Simulation summary

At the DFT (r2SCAN) level, orthorhombic AlGaZn (space group No. 38) shows an EFG Vzz (Zn) of -1.67 ×10²¹ V/m², an electric field gradient asymmetry η at the zinc nucleus of 0.30, a Zn quadrupolar coupling magnitude of 4.93 MHz, a highest zero-field quadrupole resonance frequency of the Zn nuclei of 1.45 MHz, an EFG Vzz (Ga) of -3.65 ×10²¹ V/m² and an electric field gradient asymmetry η at the gallium nucleus of 0.31.

At the DFT (r2SCAN) level, Rb2BrClF8 (space group Immm) shows a r2SCAN band gap before spin-orbit correction of 3.71 eV.

At the hybrid DFT (HSE06) level, triclinic C14H12ClNO2 (space group No. 2) shows a calculated minimum direct energy gap of 3.31 eV and a calculated Eg (with SOC) of 3.29 eV.

According to DFT (r2SCAN), monoclinic FeSi3Zr3 (space group No. 12) has a C44 of 123 GPa, a C55 of 90.7 GPa, a C66 of 106 GPa, a C15 of -10.2 GPa, a C25 of 8.2 GPa and a C35 of 3.7 GPa.

At the DFT (r2SCAN) level, orthorhombic Al4CuMn3 (space group No. 47) shows an enthalpy of formation of -0.29 eV/atom.

According to DFT (r2SCAN), rhombohedral Fe2Mn7Zr3 (space group No. 166) has a bulk elastic modulus of 90 GPa.

At the r2SCAN+rVV10 level, triclinic C18H16BrN (space group No. 2) shows a bulk elastic modulus of 11 GPa.

At the DFT (r2SCAN) level, cubic NpO3Rb (space group No. 221) shows a Np magnetic moment of 1.84 Bohr magnetons and an O magnetic moment of -0.07 Bohr magnetons.

According to DFT (r2SCAN), tetragonal Al2InMg9 (space group No. 123) has an electron occupation of the 5s subshell per indium atom of 1.7, a centroid of the occupied In 5s PDOS (EF = 0) of -5.62 eV, an electron occupation of the 5p subshell per indium atom of 3.5, a centroid of the occupied In 5p PDOS (EF = 0) of -2.52 eV, an electron occupation of the 3p subshell per aluminum atom of 3.5 and a centroid of the occupied Al 3p PDOS (EF = 0) of -2.43 eV.

At the DFT (r2SCAN) level, hcp Pd shows a magnetization M of 0.42 μB/atom.

At the r2SCAN shifted to the HSE06 gap level, orthorhombic CaCu2O3 (space group No. 59) shows a n(0) of 2.35, a clamped-ion dielectric permittivity ε(∞) of 5.53, a n at 589 nm of 2.55, a zero-frequency electronic birefringence Δn(0) of 1.077, a birefringence (λ = 589 nm) of 1.435 and a photon energy hν at the 1 per micron onset of direct absorption of 3.50 eV.

According to DFT (r2SCAN), tetragonal AsCaGeRu2 (space group No. 107) has a Ru quadrupolar coupling magnitude of 41.4 MHz, a highest zero-field quadrupole resonance frequency of the Ru nuclei of 12.3 MHz, an EFG Vzz (Ge) of 10.2 ×10²¹ V/m², an electric field gradient asymmetry η at the germanium nucleus of 0.00, a Ge quadrupolar coupling magnitude of 48.4 MHz and a highest zero-field quadrupole resonance frequency of the Ge nuclei of 8.06 MHz.